Calculated properties

HISS run on ordered Hf0.5Zr0.5O2 in Pc, monoclinic, gallium-for-hafnium substitution adjacent to a vacancy on the oxygen sublattice, O position, neighbour shell 2 Hf + 1 Zr averaging 2.11 Å, spin moment 1 μB at q = +2, 0 μB at q = +1 finished: ΔQ (+2/+1) = 3.62 amu^½ Å, largest atomic displacement between the +2 and +1 charge states = 0.30 angstrom
HISS run on rutile SnO2 in P42/mnm, Ir on Sn's site, net spin 1 μB at charge +2 and 2 μB at charge +1 finished: ΔQ (+2/+1) = 1.64 amu^½ Å, largest atomic displacement between the +2 and +1 charge states = 0.09 angstrom
DD-r2SCAN run on α-quartz SiO2, carbon-for-oxygen substitution adjacent to a vacancy on the oxygen sublattice, net spin moment: 2 μB for charge 0, 1 μB for charge -1 (remark: the spin is unsure) finished: ΔQ (0/-1) = 1.54 amu^½ Å, largest atomic displacement between the 0 and -1 charge states = 0.10 angstrom
DFT (r2SCAN) run on 4H-SiC in P63mc, vacancy of C next to interstitial H, on the quasi-cubic site of C, net spin 1 μB at charge +2 and 0 μB at charge +1, in a metastable form at charge +2 (remark: one charge is never the lowest (negative U)) finished: ΔQ (+2/+1) = 1.89 amu^½ Å, largest atomic displacement between the +2 and +1 charge states = 0.30 angstrom
HISS run on InGaZnO4 in P2/m, monoclinic, aluminum-for-gallium substitution adjacent to fluorine at an interstitial site, ordered cations, spin moment of 2 μB in the +1 charge state and 1 μB in the 0 charge state (remark: the same atoms are lower as another defect) finished: ΔQ (+1/0) = 3.41 amu^½ Å, largest atomic displacement between the +1 and 0 charge states = 0.25 angstrom
DD-r2SCAN run on bixbyite In2O3 in Ia-3, Mg on In's site next to a vacancy of O, on the In site with 6 O neighbours at a mean 2.19 Å, net spin 1 μB at charge +2 and 0 μB at charge +1, in a metastable form at charge +1 finished: ΔQ (+2/+1) = 3.08 amu^½ Å, largest atomic displacement between the +2 and +1 charge states = 0.30 angstrom